DFT results

TaReSe$_{4}$ in P$\bar{6}$m2, hexagonal by PBE+D3(BJ) => average DOS within approximately ±0.2 eV of the Fermi level 0.760 states/eV per atom
CsCl-type platinum manganese by DFT (PBEsol) (remark: not the ground state; doubtful) => average DOS within approximately ±0.2 eV of the Fermi level 0.733 states/eV per atom, average band velocity magnitude at E$_{F}$ 4.153 10⁵ m/s, near-E$_{F}$ spin polarization -49.55 %
NbSnS$_{4}$ in P3m1, trigonal by PBE+D3(BJ) => average DOS within approximately ±0.2 eV of the Fermi level 0.376 states/eV per atom
A15 V3Sn in Pm-3n, +1.5% biaxial strain in the (001) plane by DFT (PBE) => average DOS within approximately ±0.2 eV of the Fermi level 1.421 states/eV per atom, energy difference ΔE with respect to the unstrained lattice 3.113 meV/atom, average in-plane normal stress (+ tensile, − compressive) 2.820 GPa
MoCo$_{3}$GeSi$_{3}$ in R3, rhombohedral, external pressure of 6 GPa by DFT (PBEsol) => average DOS within approximately ±0.2 eV of the Fermi level 0.725 states/eV per atom
TaP in P-6m2 by PW91 => average DOS within approximately ±0.2 eV of the Fermi level 0.145 states/eV per atom
TaVCN in Pmm2, orthorhombic, external pressure of 4 GPa by r2SCAN meta-GGA => average DOS within approximately ±0.2 eV of the Fermi level 0.696 states/eV per atom, average band velocity magnitude at E$_{F}$ 2.703 10⁵ m/s
MoTi$_{3}$Si$_{4}$ in Pmmm, orthorhombic by DFT (PBEsol) => average DOS within approximately ±0.2 eV of the Fermi level 0.605 states/eV per atom